Calculations on V_O + 1H defect complex in a-InGaZnO4 (270 K/ps quench) (mean over 3 sites with 1 In + 1 Ga + 2 Zn around the site) with HSE (remark: a learned potential made the glass; not checked against measurements; in r2SCAN it would probably ionise first at some sites) yield a lowest elementary-step barrier for H leaving a metal to become a hydroxyl, charge +1 of 1.49 eV. With DD-PBE0, we obtain for H interstitial in amorphous Ga-Zn-O (Ga:Zn = 1:5) (averaged over sites) (remark: a learned potential made the glass; not checked against measurements) a lowest single-hop barrier for proton transfer to another O, charge +1 of 0.79 eV and a ΔE‡ of the lowest-barrier H hop among metals, defect charge -1 of 0.84 eV. With DD-PBE0, we obtain for a V_O filled by two H in amorphous In-Ga-O, In:Ga = 3:1 (averaged over sites) (remark: a learned potential made the glass; not checked against measurements; only 4 of 8 sites gave a value; a larger cell would probably lower r2SCAN's barrier at most sites) a lowest one-step barrier height ΔE‡ for converting a pair of M–H species to H2 (q = 0) of 1.27 eV. With HSE, we obtain for H interstitial in amorphous Ga-Zn-O (Ga:Zn = 1:2) (6 sites averaged, local shell Ga1Zn1) (remark: a learned potential made the glass; not checked against measurements; in r2SCAN it would probably ionise first at some sites; a larger cell would probably lower r2SCAN's barrier at some sites) a lowest elementary-step barrier for H leaving a metal to become a hydroxyl, charge -1 of 1.27 eV. With HSE, we obtain for a doubly H-occupied O vacancy in amorphous indium gallium zinc oxide (In:Ga:Zn = 1:1:4) (averaged over sites) (remark: a learned potential made the glass; not checked against measurements) a minimum activation barrier for one-step conversion of two M–H bonds to one M–H bond and one O–H bond at charge 0 of 1.57 eV and a ΔE‡ of the lowest-barrier H hop among metals, defect charge 0 of 0.76 eV. Calculations on an interstitial H2 molecule in amorphous In-Ga-Zn oxide (In:Ga:Zn = 4:2:3) (mean over sites beside voids) with HISS (remark: a learned potential made the glass; not checked against measurements) yield a minimum activation energy for one-step splitting of H2 into one metal-bonded H and one OH group at charge 0 of 0.55 eV and a barrier height of the easiest single hop of H2 to a new site, charge state 0 of 1.50 eV. With HSE, we obtain for an O vacancy with one H inside, in amorphous InZnO (cation ratio In:Zn = 1:1) (4 sites averaged, local shell In3Zn1) (remark: a learned potential made the glass; not checked against measurements; in r2SCAN it would probably ionise first at some sites) a lowest elementary-step barrier for H leaving a metal to become a hydroxyl, charge +1 of 1.22 eV. Calculations on H interstitial in amorphous In-Zn-O (In:Zn = 1:5) (averaged over sites) with HSE06 (relaxed in HSE06) (remark: a learned potential made the glass; not checked against measurements; only 9 of 24 sites gave a value; a larger cell would probably lower r2SCAN's barrier at most sites) yield a lowest elementary-step barrier for H leaving a metal to become a hydroxyl, charge -1 of 1.12 eV.